First-principles data

| Compound | System | Theory | Remark | Energy of the adsorbed products relative to the separated reactants [eV] |
|---|---|---|---|---|
| hydroxylated monoclinic HfO2(-111), with 2.3 terminal OH and 2.3 bridging OH per nm² | reaction Ru(tmm)(CO)3 → RuC7H6O3* (in which the surface's O-H bond parts; Ru(tmm)(CO)3 = tricarbonyl(trimethylenemethane)ruthenium), 1.31 nm² cell | HSE06-D3(BJ)//r²SCAN+rVV10 | not checked against measurements | -0.99 |